Computed values

Rb₄Ac₃PuS₈ (R-3m)
functional: r²SCAN+rVV10 shifted to the HSE06 gap
refractive index at 589 nm (across c): 2.08
refractive index at 589 nm (along c): 1.97

RbAuCl2 (P63/mmc)
functional: r²SCAN+rVV10 shifted to the HSE06 gap
refractive index at 589 nm (across c): 1.54
refractive index at 589 nm (along c): 1.71

Bi2TaO5F (Pca21)
functional: r²SCAN shifted to the HSE06 gap
refractive index at 589 nm (along a): 2.33
refractive index at 589 nm (along b): 2.22
refractive index at 589 nm (along c): 2.32

Sm₃Ti₃O₈Se₂ (P2₁/m)
functional: r²SCAN+U shifted to the HSE06 gap
refractive index at 589 nm (at 24° from c): 2.36
refractive index at 589 nm (along b): 2.45
refractive index at 589 nm (at 46° from a): 2.68

Cs₂RbTaPo₄ (I-42m)
functional: r²SCAN+rVV10 shifted to the HSE06 gap
refractive index at 589 nm (across c): 2.90
refractive index at 589 nm (along c): 2.94

Sr₃GeS₄ (Pmm2)
functional: r²SCAN+rVV10 shifted to the HSE06 gap
refractive index at 589 nm (along a): 2.93
refractive index at 589 nm (along b): 2.60
refractive index at 589 nm (along c): 2.34

K₂Ga₂As₂O₇ (Imm2)
functional: r²SCAN shifted to the HSE06 gap
refractive index at 589 nm (along a): 1.72
refractive index at 589 nm (along b): 1.67
refractive index at 589 nm (along c): 1.72

USnBr₆ (P-1)
functional: r²SCAN+rVV10 shifted to the HSE06 gap
refractive index at 589 nm (perpendicular to the ab plane): 1.97
refractive index at 589 nm (at 56° from a): 2.07
refractive index at 589 nm (at 26° from b): 2.08